Calculated properties

Ti–O bond cleavage in Ti(OH)3-OTi(OH)3 (a cluster model of TiO2) by HBr in aqueous solution, 3 additional explicit water molecules, 1 M preassociated etchant, incoming ligand binds to the metal first by ωB97M-V/C-PCM//B3LYP-D4 (remark: this method missed its lab check; the metal has fewer neighbors than in many solids, so may react far more easily than its film; the metal may hold too few waters; ωB97M-V's barriers on metals are below measured ones; forms with a further bridge, which can be much lower, were left out) -> activation free energy at 25 °C (largest rise from the reactants or any earlier minimum) 59.8 kJ/mol, log10 of the reaction rate per bond in 1/s from the Eyring equation at 25 °C with the preassociated etchant complex at 1 M 2.3
Sc-O bond breaking by acid hydrolysis (H3O⁺, aqueous) in the Sc(OH)2(H2O)-OSc(OH)2(H2O) cluster model of Sc2O3, extra explicit H2O: 3, etchant: 1 mol/L, reaction type: hydrolysis by ωB97M-V/C-PCM//B3LYP-D4 (remark: this method missed its lab check; the metal has fewer neighbors than in many solids, so may react far more easily than its film; the metal may hold too few waters; ωB97M-V's barriers on metals are below measured ones; forms with a further bridge, which can be much lower, were left out) -> activation free energy at 25 °C (largest rise from the reactants or any earlier minimum) 80.0 kJ/mol, per-bond log10 TST rate (rate in s⁻¹) for 1 M etchant at T = 25 °C -1.2
reaction of F⁻ with the SiGe oxide cluster model SiF3-OGe(OH)3 that breaks the Si–O bond in aqueous solution, plus 3 explicit H2O, etchant conc. 1 M, proceeding associatively by r2SCAN-D4/SMD//B3LYP-D4 (remark: this method missed its lab check) -> activation free energy at 25 °C (largest rise from the reactants or any earlier minimum) 29.0 kJ/mol, per-bond log10 TST rate (rate in s⁻¹) for 1 M etchant at T = 25 °C 7.7
F⁻-induced Si–N bond scission in Si(NH2)3-NHSi(OH)3 (a cluster representing silicon nitride) in water, plus 3 explicit H2O, etchant conc. 1 M, proceeding associatively by LC-ωPBE-D3(BJ)/SMD//B3LYP-D4 (remark: this method missed its lab check; ωB97M-V's Si-N barriers are far below those from measured etch rates) -> activation free energy at 25 °C (largest rise from the reactants or any earlier minimum) 57.5 kJ/mol, per-bond log10 TST rate (rate in s⁻¹) for 1 M etchant at T = 25 °C 2.7
Ti–O bond cleavage in Ti(OH)2F-OTi(OH)3 (a cluster model of TiO2) by HCl in aqueous solution, 3 additional explicit water molecules, 1 M preassociated etchant, incoming ligand binds to the metal first by r2SCAN-D4/SMD//B3LYP-D4 (remark: this method missed its lab check; the metal has fewer neighbors than in many solids, so may react far more easily than its film; the metal may hold too few waters; ωB97M-V's barriers on metals are below measured ones; forms with a further bridge, which can be much lower, were left out) -> activation free energy at 25 °C (largest rise from the reactants or any earlier minimum) 35.2 kJ/mol, log10 of the reaction rate per bond in 1/s from the Eyring equation at 25 °C with the preassociated etchant complex at 1 M 6.6
Si-O bond cleavage in Si(OH)3-OH by H2F3⁻ in aqueous solution, plus 3 explicit H2O, etchant conc. 1 M, proceeding associatively by PBE0-D3(BJ)/SMD//B3LYP-D4 (remark: this method missed its lab check) -> activation free energy at 25 °C (largest rise from the reactants or any earlier minimum) 54.4 kJ/mol, per-bond log10 TST rate (rate in s⁻¹) for 1 M etchant at T = 25 °C 3.3
NH3-mediated hydrolytic Ge–Ge scission of Ge(GeH3)(OH)2-GeH3, a cluster model for germanium, in water, plus 3 explicit H2O, etchant conc. 1 M, proceeding associatively by PBE0-D3(BJ)/SMD//B3LYP-D4 (remark: this method missed its lab check; ωB97M-V's barriers for Ge and SiGe are far above those from measured etch rates) -> activation free energy at 25 °C (largest rise from the reactants or any earlier minimum) 96.8 kJ/mol, per-bond log10 TST rate (rate in s⁻¹) for 1 M etchant at T = 25 °C -4.2
Ge–Si bond cleavage in Ge(SiH3)(OH)2-SiH3 (a cluster model of SiGe) by HF together with H3O⁺ in aqueous solution, associative alternative to the most favorable pathway found, 1 M etchant as a preformed complex, 3 added explicit waters by PBE0-D3(BJ)/SMD//B3LYP-D4 (remark: this method missed its lab check; ωB97M-V's barriers for Ge and SiGe are far above those from measured etch rates) -> activation free energy at 25 °C (largest rise from the reactants or any earlier minimum) 161.1 kJ/mol